DFT results

[RPBE ΔSCF on r2SCAN+rVV10 geometries] Co(0001) (clean surface), surface Co atom (bonded to 9 Co, and to Si and Cl of the adsorbate; 0.1 Å above the adsorbate-free surface's top heavy atom) beside reacted SiHCl3 (split into Cl2Si (on Co), H (on Co) and Cl (on Co)), at a coverage of 1.19/nm² (remark: its lab check passed, but had no case like this; other products may be lower; about the mean of a spin-split line): Co 2p3/2 binding energy shift relative to the substrate peak = -0.17 eV